First-principles data

Calculations on Zr2Al3Ni (space group R-3m) (on the lattice of Zr2Fe3Ni) with r2SCAN+rVV10 yield a N(E) within ~0.2 eV of E$_F$ of 0.808 states/eV per atom.
Calculations on fluorite-type AuIn$_2$ (-1.5% strain applied along the [111] axis) with r²SCAN yield a N(E) within ~0.2 eV of E$_F$ of 0.331 states/eV per atom, a mean Fermi speed of 11.97 10⁵ m/s, a strain energy per atom of 0.431 meV atom⁻¹ and a stress along the uniaxial loading direction (positive for tension) of -0.774 GPa.
With DFT-LDA, we obtain for Cd6 S1 Te5 (space group P3m1, No. 156) an average volume per atom of 31.0 A^3/atom.
Calculations on In1 Pd2 Pt3 (space group Fddd, No. 70) ((001) biaxial strain, ε = -1%) with r²SCAN (remark: doubtful) yield a strain energy per atom of 2.860 meV atom⁻¹.